Computed values

We ran r²SCAN+rVV10 on WTeSe [P-6m2, hexagonal] (at T = 600 K) and found that its median phonon group velocity (heat-carrying modes, κ_max direction) is 1.9 km s⁻¹ and its median lifetime of heat-carrying phonons along the direction of highest thermal conductivity is 20 ps.